| Compound | Case | Functional | Remark | Ionisation energy [eV] |
|---|---|---|---|---|
| Mo2W2S5Se3 | I atom occupying a Se lattice site (I(Se)) (site 2 of 3) in a sheet, 11.1% I doping | HSEsol | doubtful | 4.7 |